compound; space group; case; functional; ΔE_COOH* (RPBE) [eV]; ΔE_HCOO* (RPBE) [eV]; RPBE adsorption energy difference (COOH minus HCOO) [eV]
HoCuIn; P-62m; (11-21) surface; RPBE; -1.57; -2.83; 1.262
Zr5CuIn3; P-62m; (10-10) surface; RPBE; -2.25; -3.31; 1.059